Computed values

| Compound | Space group | Case | Method | Remark | Result |
|---|---|---|---|---|---|
| LaF3(0001) | - | reaction La(dmae)3* → La vacancy + La(dmae)3(g) (dmae = 2-dimethylaminoethoxide) at a top La atom (originally bonded to 9 F), 1.33 nm² cell | RPBE//r²SCAN+rVV10 | not checked against measurements; a state may be metastable; crowded by its periodic images | energy change on desorption of the etch product 1.25 eV |
| amorphous gallium zinc oxide with an atomic Ga:Zn ratio of 1:2 | - | O atom (bonded to 1 Ga and 3 Zn at 1.90 to 2.12 Å), sample 6, generated by quenching, no defect introduced | HSE06 on r²SCAN geometries | such values missed their lab check; a learned potential made the glass; the sign means little, as η is near 1 | NQCC C_Q for ¹⁷O -2.86 MHz |
| gaseous InH(NEt2) | - | name: (diethylamido)hydridoindium | G0W0@ωB97X-D3(BJ)//ωB97X-D3(BJ) | not checked against measurements | binding energy of occupied level 19, counted from the highest, with levels of like energy grouped 24.3 eV; binding energy of occupied level 20, counted from the highest, with levels of like energy grouped 27.1 eV |
| Al2Sc | Fd-3m | randomly placed Al vacancies, 5.9 per 100 lattice sites, or 9% of the Al sites, atoms at rest, averaged over directions | PBEsol + Kubo-Greenwood | - | residual (zero-temperature) resistivity 79.9 μΩ cm; specific residual resistivity of the defects ρ$_{0}$/c 14 μΩ cm per % of sites |
| 3C-SiC (F-43m) with Se on 3.12% of the Si sites (1.5×10²¹ cm⁻³) | - | periodic array of neutral dopants, at the undoped r2SCAN lattice, site symmetry -43m, no spin-orbit coupling | TASK on r²SCAN geometries | the same calculation in HSE06 missed its lab check; another form is close in energy, and other methods may prefer it; the mass is rough, as the band is strongly mixed | m*$_{e}$,opt 0.520 m₀; unscreened plasma energy ħω_p 2.83 eV |
| Ru(0001), with a full layer of H in fcc hollows | - | recoil ejection of RuH from the surface, whole RuH group kicked away from the surface along its normal, ligands shared with neighbours included, 9 Ru-Ru, 2 Ru-H and 2 H-Ru surface bonds, Ru 1.04 Å below the topmost atom, 1.01 nm² slab cell at 0 K, single trajectory, 8.631 eV recoil, fragment = kicked atoms and clinging ligands, less whatever has broken away | r²SCAN molecular dynamics | - | largest surface-ward force on the departing fragment 3.08 eV/Å; height gained by the departing fragment at the maximum pull-back force 2.32 Å |
| MoP | P-6m2 | added Ta atom, having taken the site of one Mo, which it pushed off | r2SCAN | - | Ta Bader charge 1.40 e; local magnetic moment on Ta 0 μB; defect relaxation volume 28.1 Å^3; shortest tantalum-phosphorus distance 2.48 Å; shortest tantalum-molybdenum distance 3.22 Å |
| a single F adatom on bare WC(0001), ending in W | - | - | transition-state theory on RPBE with r²SCAN+rVV10's prefactor | the same calculation in r2SCAN+rVV10 missed its lab check on barriers | Γ$_{hop}$ per path in the easiest direction at 25 °C 2.4e+06 s⁻¹; Γ$_{hop}$ per path in the easiest direction at 100 °C 4.9e+07 s⁻¹; Γ$_{hop}$ per path in the easiest direction at 250 °C 1.5e+09 s⁻¹; Γ$_{hop}$ per path in the easiest direction at 400 °C 1e+10 s⁻¹ |